First-principles data

We ran HSE on O-vacancy defect near the interface of an amorphous HfO2 film on amorphous Al2O3 (mixed Al/Hf coordination (2 Al, 1 Hf), 0.5 Å inside a-Al2O3 from interface 2) (remark: one site in one model; a nearby site is lower; a lower state of another sort isn't counted; not converged with the cell's size; a lower structure may be missing; this method missed its lab check) and found that its Fermi level above the amorphous HfO2 VBM at which charge states +2 and 0 have equal formation energy is 2.93 eV, its trap depth below the conduction band of amorphous HfO2, +2/0 transition is 2.62 eV, its Fermi level above the amorphous Al2O3 VBM at which charge states +2 and 0 have equal formation energy is 2.70 eV and its trap depth below the conduction band of amorphous Al2O3, +2/0 transition is 2.73 eV. We ran TASK on interstitial H atom in the vicinity of the a-HfO2/a-SiO2 interface (host a-HfO2, depth from interface 2: 4.0 Å, bonded neighbors: 1 O at q = +1, 3 Hf at q = -1) (remark: one site in one model; its depth differs with its charge; the same calculation in HSE06 missed its lab check) and found that its Fermi level above the amorphous HfO2 VBM at which charge states +1 and -1 have equal formation energy is 3.42 eV.